Crystal & Case & Functional & Remark & log₁₀ of the net reaction rate per surface site (s⁻¹) at 150 °C, side reactions ignored & log₁₀ of the net reaction rate per surface site (s⁻¹) at 250 °C, side reactions ignored & log₁₀ of the net reaction rate per surface site (s⁻¹) at 350 °C, side reactions ignored \\
\hline
amorphous HfO2 with 6.7 OH per nm² & reaction [C2H3O2]* + Hf(NO3)4 → NO3* + [C2H3O2]Hf(NO3)3* at a full inhibitor layer of acetic acid (bound by AcOH + OH* → C2H3O2* + H2O; 6.7 per nm²), less one molecule per cell,, 1.19 nm² cell, gas at 10 Pa & transition-state theory on HSE06-D3(BJ)//r2SCAN+rVV10 & not checked against measurements; from a constrained structure, not a true saddle; one patch of a glass that a learned potential made; the product can fall back, so it assumes a further step that takes 1 s; with estimated vibrations & -12.7 & -12.8 & -13.3 \\